* zero-bias MIM junction of FE HfO2(111) (Pca2_1) with Ru(0001) on both sides, 6 cation planes thick, hcp Ru strained to fit the film, abrupt single-domain model, polarization counted from cubic fluorite, with 1/2 F added for each outermost cation at its top interface, polarized away from the top interface: TASK on r2SCAN+rVV10 geometries (remark: the same calculation in HSE06 missed its lab check) electron barrier (interface that the polarization points away from) 3.11 eV, electron barrier (interface that the polarization points toward) 2.88 eV, hole barrier (interface that the polarization points away from) 2.70 eV, hole barrier (interface that the polarization points toward) 2.93 eV
* SiO2(101) (α-cristobalite, 4.9 single silanols/nm²), band of the antisymmetric C-H stretch of CH3 bonded to C (8 modes per cell) at the reacting site after the step O-SiMe3* + [AlMe2(OiPr)]2 → O-Al2Me3(OiPr)2* + SiMe4 (earlier: SiMe3(NMe2) binds at O-H and loses NMe2 as HNMe2), lateral cell size 1.6 nm²: DFT (PBEsol) (remark: the product may have lower forms) mean length of the stretching bonds 1.103 Å
* one Zr atom on free-standing monolayer 1H-MoTe2 with one Te vacancy in the upper face: RPBE on r2SCAN+rVV10 geometries (remark: the same calculation in r2SCAN+rVV10 missed its lab check) binding energy (at its deepest site, against the free atom, positive if bound) 6.20 eV, energy relative to the free atom (at the transition state for passing through) -1.80 eV, energy relative to an adatom on the pristine sheet (at its deepest site) -4.42 eV, energy relative to an adatom on the pristine sheet (at the transition state for passing through) -0.03 eV
* decomposition of adsorbed SiHBr2 to adsorbed SiHBr and adsorbed Br on the silicon-terminated (10-11) face of hexagonal MoSi2: r2SCAN+rVV10//rev-vdW-DF2 (remark: not checked against measurements; the surface itself rearranges; a bond is so stretched that an adsorbate may be little more than its pieces) reaction energy (each species adsorbed separately) -0.57 eV
* gas-phase dissociative ionization e⁻ + MoO2(NMe2) → MoO2 + NMe2⁺ (rearranged) + 2 e⁻: ωB97M-V//ωB97X-D3(BJ) (remark: not checked against measurements) thermochemical threshold energy at 0 K 9.58 eV
* m-zirconia, complex formed by a Sr dopant on a Zr site and a Ge dopant on a Zr site, charge -1, spin 1/2, about C1 symmetry, nucleus: Ge with 6 O at 1.85 to 2.05 Å, part of the defect, 2.92 Å from the atom with the most spin: HSE06 hybrid DFT (remark: this charge is never the stable one; the isotropic part lacks core polarization) principal ⁷³Ge hyperfine value (smallest in size) 6.87 MHz, principal ⁷³Ge hyperfine value (middle in size) 7.03 MHz, principal ⁷³Ge hyperfine value (largest in size) 7.57 MHz
* the second intermediate in the aqueous cleavage of the Ge-O bond of Ge(OH)3-OGe(OH)3 (a cluster model of GeO2) by water, 4 further explicit waters, in pure water, associative path; at this point: adduct: ωB97M-V/SMD//B3LYP-D4 Ge-O Wiberg bond order (bond to the leaving group) 0.48, intrinsic atomic orbital charge on the central Ge 1.71 e, intrinsic atomic orbital charge on the leaving O -0.93 e
* monoclinic hafnium oxide, complex formed by a Si dopant on a Hf site and a Si dopant on a Hf site, total magnetic moment 0 μB for q = 0 and 1 μB for q = -1: r2SCAN + one-dimensional multiphonon theory with HSE06 coupling (remark: one charge is never the lowest (negative U); one vibration describes it poorly; the host also self-traps holes; other routes probably dominate; such values missed their lab check badly, and real capture can be far faster) direct multiphonon capture cross-section at 300 K (hole capture at charge -1) 1.6e-24 cm²